DFT results

formula; space group; method; mean atomic volume [Å³ per atom]
Ca2CrF6; Cmmm; DFT-PBE; 14.2
Ti2BS; R-3m; DFT-r2SCAN; 13.4
CaMg4ZnP4; P3m1; DFT-r2SCAN; 19.7
CeCuNSe; P4/nmm; r2SCAN+rVV10; 16.8